Computed values

Task: estimate the rev-vdW-DF2 result for the reaction Ir(EtCp)(CO)2* → Ir(cyclo[C(CHCH3)CHCHCHCH])(CO)2* + H* on Ir(111) (remark: this method missed its lab check; an adsorbate's ring lies on the surface, and has nearly left its metal).
Answer: ETS − EIS, with the adsorbed reactant as initial state 0.57 eV